First-principles data

r²SCAN run on Ti8N5 (space group R-3m, rhombohedral) finished: volume per atom = 11.5 Å³ per atom
AMSET without the carriers' screening of phonons (r²SCAN's bands fitted to HSE06's, with spin-orbit coupling) run on As2TeSe2 (space group C2/m) finished: polar optical phonon (POP) fraction of intrinsic hole scattering at 600 K = 92 %, p-type power factor anisotropy at 600 K (AMSET, best-axis peak over worst-axis value at the same doping) = 2.1, doping-optimised p-type AMSET power factor along the most favourable axis at 600 K = 12.8 μW/(cm K²), AMSET electrical conductivity at 600 K for a hole concentration of 10¹⁹ cm⁻³ = 15 S/cm, AMSET carrier mobility at a p-type doping level of 10¹⁹ cm⁻³ and T = 600 K = 9 cm²/(V s)
r²SCAN run on Zn4O3S (space group R3m, rhombohedral) finished: volume per atom = 13.5 Å³ per atom
r²SCAN+rVV10 run on Ca2W3O8 (space group Cm) finished: calculated E_g = 1.21 eV
r²SCAN+U run on TaV3O6 (space group R3, rhombohedral) finished: shear modulus of elasticity = 91 GPa, modulus of elasticity = 236 GPa
Boltzmann equation in r²SCAN+U run on farringtonite-type Co3(PO4)2 (space group P21/c, monoclinic) (remark: without scattering by spins) finished: κ_L,max/κ_L,min (r2SCAN+U, 300 K) = 1.73, lowest directional κ_L at 300 K (r²SCAN+U) = 2.86 W/(m·K), Tr(κ_ph)/3 at 300 K from the phonon Boltzmann equation at the r2SCAN+U level = 3.79 W/(m·K)
r²SCAN, for the best-conducting or the mean polarisation run on HoRuSi (space group Pnma) (remark: above a zero of ε1 at 1.07 eV that is too damped to count) finished: lowest plasmon energy for the most conductive or the average polarisation = 17.74 eV
r²SCAN+rVV10 run on YBi3Se6 (space group R-3), (11-20) surface finished: E_vac − E_VBM = 5.48 eV